First-principles data

With r²SCAN+U, we obtain for MnPtF6 (space group R-3, No. 148) a hole mass (in the ab plane) of 36 m_e and a hole mass (along c) of 34 m_e. Calculations on AuIn2S3Cl (space group R-3m, No. 166) with r²SCAN yield a hole mass (in the ab plane) of 0.84 m_e and a hole mass (along c) of 15 m_e. With r²SCAN+rVV10, we obtain for Na2(HPO3F)2·5H2O (space group C2/c, No. 15) a hole mass (at 17° from c) of 8.2 m_e, a hole mass (along b) of 25 m_e and a hole mass (at 17° from the normal to the bc plane) of 43 m_e. With r²SCAN, we obtain for Li2CaPuS4 (space group I-4m2) a hole mass (in the ab plane) of 6.0 m_e and a hole mass (along c) of 2.7 m_e. Calculations on Sr3HfV2O9 (space group C2, No. 5) with r²SCAN+U yield a hole mass (along c) of 3.1 m_e, a hole mass (along b) of 3.5 m_e and a hole mass (normal to the bc plane) of 5.2 m_e. Calculations on LaInS2 (space group R3m, No. 160) with r²SCAN+rVV10 yield a hole mass (in the ab plane) of 0.60 m_e and a hole mass (along c) of 0.30 m_e. With r²SCAN, we obtain for K3NaSn2O6 (space group C2/m) a hole mass (at 6° from [101]) of 2.9 m_e, a hole mass (along b) of 8.0 m_e and a hole mass (at 13° from [10−1]) of 11 m_e. With r²SCAN+U+rVV10, we obtain for KNiInCl6 (space group P312, No. 149) a hole mass (in the ab plane) of 5.2 m_e. With r²SCAN+U, we obtain for MgMn4Si8O22 (space group P1) a hole mass (along c) of 3.1 m_e. With r²SCAN+rVV10, we obtain for GeAs4Se7 (space group P-3m1, No. 164) a hole mass (in the ab plane) of 0.55 m_e and a hole mass (along c) of 0.49 m_e. With r²SCAN+U, we obtain for Ni6OF11 (space group Cm, No. 8) a hole mass (along a) of 2.6 m_e and a hole mass (along b) of 6.3 m_e. With r²SCAN+rVV10, we obtain for C20H20Cl4CuN14 (space group P-1, No. 2) a hole mass (along a) of 6.3 m_e.